DFT results

According to HSE06 at r2SCAN's lattice, N on O's site next to Si on Y's site in cubic Y2O3 [Ia-3] (charge +1, C1 symmetry, local vibrational mode: the highest of 5, shared by the defect's Si and N) (remark: its lab check passed, but had no case like this) has an ω_harm of 788 cm^-1. According to ωB97M-V//ωB97X-D3(BJ), gaseous Pt(NH2)(acac) (name: (acetylacetonato)(amido)platinum) has a Pt 5d weight in the hole orbital created by vertical ionization of 56 %, a Pt 6s weight in the hole orbital created by vertical ionization of 22 %, a N 2p weight in the hole orbital created by vertical ionization of 11 %, an O 2p weight in the hole orbital created by vertical ionization of 4 % and a hole-orbital RMS radius (vertical ionisation) of 1.4 angstrom. According to r2SCAN on r2SCAN+rVV10 geometries, reacted SiCl2 (turned into CH3Cl2Si (with CH3 from the slab, on Si)) on trimethylsilylated α-cristobalite SiO2(101) (2.4 OSiMe3/nm², 2.4 OH/nm²) (coverage 0.61 per nm²) (remark: one of several forms of this termination; other products may be lower) has an E_vac(with adsorbate) − E_vac(without adsorbate) of 0.22 eV. According to rev-vdW-DF2, Ru(CH2CHCHCH2)(PhEt) adsorbed on Ru(0001) precovered with 3.8 NH per nm² (1.59 nm² cell, PhEt: ethylbenzene) (remark: this method missed its lab check on clean surfaces; a bond is so stretched that an adsorbate may be little more than its pieces) has an adsorption energy (negative values indicate binding) of -2.39 eV and a ΔE_ads relative to the clean surface (positive = weaker adsorption) of 1.14 eV.